Computed values

HSE06@PBE run on In2PBr (P-6m2, hexagonal), at p = 1 GPa finished: calculated E_gap = 0.8 eV
HSE06 run on HfSiO4 (hafnium orthosilicate) (P-421m, tetragonal), at p = 2.5 GPa finished: calculated E_gap = 4.9 eV [measured: HfSiO4 (amorphous) at ambient pressure: band gap = 6.0 eV]